Formula	Functional	Remark	Result
adsorbed titanium atom on freestanding single-layer WS₂ (2H phase) under a biaxial tensile strain of 2%	r²SCAN+rVV10	-	q at EF = E_VBM + Eg/2 0.00 e
Se_S–V_S complex with both defects in the same S plane of free-standing monolayer 2H-MoS₂	dielectric-dependent range-separated hybrid r²SCAN	a charge is only barely stable	q at EF = E_VBM + Eg/2 0.00 e; highest thermodynamically stable charge state 1 e; q_min (stable charge states) -1 e